Ge2H2Cl4 (space group #14) by LDA → me* 1.33 mₑ
LaH2Cl (space group #166) by rev-vdW-DF2 → me* 3.04 mₑ
MgHg2WN4 (space group #121) by PBEsol (remark: doubtful: the gap is so narrow that the bands may be inverted) → me* 0.36 mₑ
chalcopyrite AgGaTe2, +0.5% uniaxial strain along [110] by r²SCAN → me* 0.08 mₑ
SnC2O4 (space group #15), -1.5% biaxial strain in the (001) plane by r2SCAN+rVV10 (remark: doubtful) → me* 5.09 mₑ
GaNF (space group #12) by LDA → me* 1.19 mₑ
Ga2Se2Te (space group I41md), -0.75% biaxial strain in the (001) plane by LDA → me* 0.32 mₑ
Ga2B3N5 (space group #8) by r²SCAN → me* 0.44 mₑ
MgAg2MoSe4 (space group #82) by HSE12s (remark: not the ground state; doubtful) → me* 0.64 mₑ
PbSrSTe (space group #160) by r2SCAN+rVV10 → me* 0.24 mₑ
CsCdCoH6 (space group #149) by AM05 → me* 0.92 mₑ
hexagonal SrNiO3 (space group P63/mmc), +3% uniaxial strain along [1-100], other dimensions held by HISS (remark: doubtful) → me* 1.35 mₑ